According to r2SCAN, a nitrogen substitutional on oxygen neighboring a vacancy on the oxygen sublattice (N(O)–V(O)) in monoclinic gallium oxide (3-fold Ga-coordinated O site (mean distance 1.91 Å) and 4-fold Ga-coordinated O site (mean distance 2.01 Å), total magnetic moment 1 μB for q = 0 and 0 μB for q = -1, metastable configuration for q = -1) (remark: one charge is never the lowest (negative U); the host also self-traps holes; such energies were too low in their lab check) has a vertical emission energy if radiative (hole capture at charge -1) of 1.28 eV.
According to r2SCAN, indium at a substitutional site neighboring sulfur at a substitutional site (In(Si)–S(Si)) in c-silicon (spin-polarized, total moment 0 μB at charge state +1 and 1 μB at charge state 0) (remark: such energies were too low in their lab check) has a vertical emission energy if radiative (electron capture at charge +1) of 0.12 eV, a vertical photoionization energy (electron release from charge 0) of 0.20 eV, a vertical emission energy if radiative (hole capture at charge 0) of 0.58 eV and a vertical photoionization energy (hole release from charge +1) of 0.66 eV.
According to r2SCAN, a vanadium substitutional on zinc in cubic zinc sulfide (spin-polarized, total moment 2 μB at charge state +1 and 3 μB at charge state 0) (remark: such energies were too low in their lab check) has a vertical emission energy if radiative (electron capture at charge +1) of 0.78 eV, a vertical photoionization energy (electron release from charge 0) of 1.64 eV, a vertical emission energy if radiative (hole capture at charge 0) of 1.06 eV and a vertical photoionization energy (hole release from charge +1) of 1.93 eV.
At the r2SCAN level, a silver substitutional on indium (Ag(In)) in bixbyite indium oxide (on In bonded to 6 O at 2.19 Å on average, magnetization 0 μB per cell at charge 0 and 1 μB per cell at charge -1) (remark: the host also self-traps holes; such energies were too low in their lab check) shows a vertical emission energy if radiative (hole capture at charge -1) of 0.69 eV.
According to HISS, an aluminum substitutional on gallium neighboring a vacancy on the zinc sublattice (Al(Ga)–V(Zn)) in IGZO (P2/m) (ordered-cation model, N↑ − N↓ equivalent to 0 μB at q = 0 and 1 μB at q = -1, q = 0 not in its lowest-energy configuration but a metastable one) (remark: one charge is never the lowest (negative U); may be a broken-symmetry spin state; such values missed their lab check) has a vertical emission energy if radiative (electron capture at charge 0) of 1.13 eV, a vertical photoionization energy (electron release from charge -1) of 3.85 eV, a vertical emission energy if radiative (hole capture at charge -1) of 0.19 eV and a vertical photoionization energy (hole release from charge 0) of 2.91 eV.
At the r2SCAN level, a vanadium substitutional on lanthanum in hexagonal lanthanum oxide (P-3m1) (spin-polarized, total moment 1 μB at charge state +1 and 2 μB at charge state 0) (remark: the host also self-traps holes; such energies were too low in their lab check) shows a vertical emission energy if radiative (hole capture at charge 0) of 1.34 eV and a vertical photoionization energy (hole release from charge +1) of 3.75 eV.
At the HSE06 level, a scandium substitutional on aluminum (Sc(Al)) in α-alumina (R-3c) (spin-polarized, total moment 1 μB at charge state +1 and 0 μB at charge state 0) (remark: such energies were too low in their lab check) shows a vertical emission energy if radiative (electron capture at charge +1) of 6.24 eV and a vertical photoionization energy (hole release from charge +1) of 1.87 eV.
At the HSE06 level, a lanthanum substitutional on zirconium neighboring a vacancy on the oxygen sublattice (La(Zr)–V(O)) in HZO (Pc) (at an O site coordinated by 1 Hf and 2 Zr (mean distance 2.11 Å), magnetic moment 1 μB in charge state 0 and 0 μB in charge state -1) (remark: the host also self-traps holes; such energies were too low in their lab check) shows a vertical emission energy if radiative (hole capture at charge -1) of 3.71 eV and a vertical photoionization energy (hole release from charge 0) of 5.36 eV.
According to HSE06, a vacancy on the nitrogen sublattice neighboring a hydrogen interstitial defect (V(N)–H(i)) in beta-silicon nitride (nitrogen site having 3 silicon neighbours, mean distance 1.73 Å, excess of spin-up over spin-down worth 0 μB at charge 0 and 1 μB at charge -1, charge -1 relaxed to a metastable form) (remark: one charge is never the lowest (negative U); such energies were too low in their lab check) has a vertical emission energy if radiative (electron capture at charge 0) of 0.18 eV, a vertical photoionization energy (electron release from charge -1) of 1.83 eV, a vertical emission energy if radiative (hole capture at charge -1) of 3.94 eV and a vertical photoionization energy (hole release from charge 0) of 5.59 eV.
According to HSE06, Ge on Hf's site in HfSiO4 (I41/amd) (net spin 1 μB at charge -1 and 0 μB at charge -2) (remark: one charge is never the lowest (negative U); such energies were too low in their lab check) has a vertical emission energy if radiative (electron capture at charge -1) of 1.86 eV, a vertical photoionization energy (electron release from charge -2) of 4.65 eV, a vertical emission energy if radiative (hole capture at charge -2) of 2.59 eV and a vertical photoionization energy (hole release from charge -1) of 5.38 eV.
According to r2SCAN, an iridium substitutional on aluminum (Ir(Al)) in wurtzite aluminum nitride (P63mc) (spin-polarized, total moment 1 μB at charge state +1 and 2 μB at charge state 0) (remark: such energies were too low in their lab check) has a vertical emission energy if radiative (electron capture at charge +1) of 2.38 eV, a vertical photoionization energy (electron release from charge 0) of 3.71 eV, a vertical emission energy if radiative (hole capture at charge 0) of 1.20 eV and a vertical photoionization energy (hole release from charge +1) of 2.53 eV.
According to DD-r2SCAN, a vacancy on the tungsten sublattice (V(W)) in 2H-tungsten disulfide (spin-polarized, total moment 0 μB at charge state 0 and 1 μB at charge state -1) (remark: such values missed their lab check) has a vertical emission energy if radiative (electron capture at charge 0) of 1.17 eV, a vertical photoionization energy (electron release from charge -1) of 1.32 eV, a vertical emission energy if radiative (hole capture at charge -1) of 0.19 eV and a vertical photoionization energy (hole release from charge 0) of 0.33 eV.
According to HISS, P on Ga's site in zinc-blende GaP (F-43m) (net spin 1 μB at charge +1 and 0 μB at charge 0) (remark: such values missed their lab check) has a vertical emission energy if radiative (electron capture at charge +1) of 0.68 eV, a vertical photoionization energy (electron release from charge 0) of 2.54 eV and a vertical photoionization energy (hole release from charge +1) of 1.86 eV.
At the r2SCAN level, a gold substitutional on zirconium (Au(Zr)) in monoclinic zirconia (N↑ − N↓ equivalent to 1 μB at q = -2 and 0 μB at q = -3, higher-lying local minimum at q = -3) (remark: the host also self-traps holes; such energies were too low in their lab check) shows a vertical emission energy if radiative (hole capture at charge -3) of 1.60 eV and a vertical photoionization energy (hole release from charge -2) of 4.13 eV.
At the HSE06 level, a carbon substitutional on oxygen neighboring a copper interstitial defect (C(O)–Cu(i)) in α-quartz silica (P3221) (N↑ − N↓ equivalent to 0 μB at q = +3 and 1 μB at q = +2, higher-lying local minimum at q = +2) (remark: the same atoms are lower as another defect; a lower electronic state was found; the pair isn't bound at some charges; an unsure charge correction; such energies were too low in their lab check) shows a vertical emission energy if radiative (electron capture at charge +3) of 4.91 eV and a vertical photoionization energy (hole release from charge +3) of 2.91 eV.
At the HISS level, interstitial Ta in wurtzite GaN (P63mc) (net spin 0 μB at charge +3 and 1 μB at charge +2) (remark: the same atoms are lower as another defect; such values missed their lab check) shows a vertical emission energy if radiative (electron capture at charge +3) of 0.85 eV, a vertical photoionization energy (electron release from charge +2) of 2.25 eV, a vertical emission energy if radiative (hole capture at charge +2) of 1.81 eV and a vertical photoionization energy (hole release from charge +3) of 3.21 eV.
According to HISS, Ti on Hf's site next to interstitial N in monoclinic HfO2 (P21/c) (net spin 1 μB at charge +2 and 0 μB at charge +1) (remark: a lower electronic state was found; the host also self-traps holes; such values missed their lab check) has a vertical emission energy if radiative (hole capture at charge +1) of 0.49 eV and a vertical photoionization energy (hole release from charge +2) of 4.97 eV.
According to r2SCAN, zinc at a substitutional site (Zn(C)) in cubic diamond (carbon) (spin-polarized, total moment 3 μB at charge state +1 and 2 μB at charge state 0) (remark: the spin is unsure; such energies were too low in their lab check) has a vertical emission energy if radiative (electron capture at charge +1) of 3.69 eV, a vertical photoionization energy (electron release from charge 0) of 3.97 eV, a vertical emission energy if radiative (hole capture at charge 0) of 0.39 eV and a vertical photoionization energy (hole release from charge +1) of 0.67 eV.
At the r2SCAN level, interstitial H in CaF2 (Fm-3m) (net spin 1 μB at charge 0 and 0 μB at charge -1) (remark: one charge is never the lowest (negative U); such energies were too low in their lab check) shows a vertical emission energy if radiative (electron capture at charge 0) of 1.32 eV, a vertical photoionization energy (electron release from charge -1) of 5.43 eV, a vertical emission energy if radiative (hole capture at charge -1) of 2.61 eV and a vertical photoionization energy (hole release from charge 0) of 6.71 eV.
According to HISS, an aluminum substitutional on yttrium (Al(Y)) in cubic yttrium oxide (on Y bonded to 6 O at 2.28 Å on average, magnetization 0 μB per cell at charge 0 and 1 μB per cell at charge -1) (remark: the host also self-traps holes; such values missed their lab check) has a vertical emission energy if radiative (hole capture at charge -1) of 4.64 eV.
According to r2SCAN, a magnesium substitutional on silicon neighboring the carbon self-interstitial (Mg(Si)–C(i)) in 4H-silicon carbide (k-type Si site, M = 1 μB (q = +1), M = 0 μB (q = 0), metastable structure at q = +1) (remark: one charge would lose its carrier to a band; such energies were too low in their lab check) has a vertical emission energy if radiative (electron capture at charge +1) of 2.38 eV and a vertical photoionization energy (hole release from charge +1) of 0.23 eV.
According to HISS, a silver substitutional on silicon (Ag(Si)) in zinc-blende SiGe (ordered alloy, total magnetic moment 1 μB for q = 0 and 2 μB for q = -1) (remark: the spin is unsure; such values missed their lab check) has a vertical emission energy if radiative (electron capture at charge 0) of 0.59 eV, a vertical photoionization energy (electron release from charge -1) of 0.82 eV, a vertical emission energy if radiative (hole capture at charge -1) of 0.53 eV and a vertical photoionization energy (hole release from charge 0) of 0.76 eV.
At the HISS level, a vanadium substitutional on titanium in antiferrodistortive strontium titanate (spin-polarized, total moment 0 μB at charge state +1 and 1 μB at charge state 0) (remark: depends on the cell's size; may include a distortion of the host itself; such values missed their lab check) shows a vertical emission energy if radiative (electron capture at charge +1) of 0.81 eV, a vertical photoionization energy (electron release from charge 0) of 3.41 eV, a vertical emission energy if radiative (hole capture at charge 0) of 0.65 eV and a vertical photoionization energy (hole release from charge +1) of 3.25 eV.
According to r2SCAN, a nitrogen substitutional on oxygen (N(O)) in rock-salt magnesium oxide (spin-polarized, total moment 2 μB at charge state +1 and 1 μB at charge state 0) (remark: such energies were too low in their lab check) has a vertical emission energy if radiative (electron capture at charge +1) of 4.22 eV and a vertical photoionization energy (hole release from charge +1) of 1.47 eV.